{"compound": "5-layer stack of MoS2 in AbA CaC BcB CbC BcB stacking", "system": "stacking sequence read from the bottom up, capital letters denote anions", "method": "HSE06 on r²SCAN+rVV10 geometries", "remark": "not checked against measurements", "avg. ESP at layer 2 atoms minus avg. ESP at layer 1 atoms (bottom-up numbering) [mV]": 57.3, "avg. ESP at layer 3 atoms minus avg. ESP at layer 2 atoms (bottom-up numbering) [mV]": 51.0, "avg. ESP at layer 4 atoms minus avg. ESP at layer 3 atoms (bottom-up numbering) [mV]": -0.5, "avg. ESP at layer 5 atoms minus avg. ESP at layer 4 atoms (bottom-up numbering) [mV]": -6.4}
{"compound": "a 5-layer stack of BN in Ab Bc Ab Ba Ab stacking", "system": "sites lettered from the bottom, anions in capitals", "method": "optB86b-vdW", "remark": "not checked against measurements", "avg. ESP at layer 2 atoms minus avg. ESP at layer 1 atoms (bottom-up numbering) [mV]": 157.0, "avg. ESP at layer 3 atoms minus avg. ESP at layer 2 atoms (bottom-up numbering) [mV]": -135.1, "avg. ESP at layer 4 atoms minus avg. ESP at layer 3 atoms (bottom-up numbering) [mV]": -3.3, "avg. ESP at layer 5 atoms minus avg. ESP at layer 4 atoms (bottom-up numbering) [mV]": -23.9}